Computed values

MoCo2Ge3 (Pmc21, no. 26)
functional: DFT-r2SCAN
calculated band gap: 0.0 eV

Tl2Y2PaSe6 (C2/m, no. 12)
functional: DFT-HSE06
calculated band gap: 2.2 eV

C5H5N9O6 (P-1, no. 2)
functional: DFT-HSE06
calculated band gap: 3.6 eV

MnAuBr6 (C2/m)
functional: DFT-HSE06
calculated band gap: 1.2 eV

YCu2Au4 (I4/mmm, no. 139)
functional: DFT-r2SCAN
calculated band gap: 0.0 eV

FrK5Br6 (C2/m)
functional: r2SCAN+rVV10
calculated band gap: 4.8 eV

TiTaMoIr (F-43m, no. 216)
functional: DFT-r2SCAN
calculated band gap: 0.0 eV

FeCo3Pt4 (Pmma, no. 51)
functional: DFT-r2SCAN
calculated band gap: 0.0 eV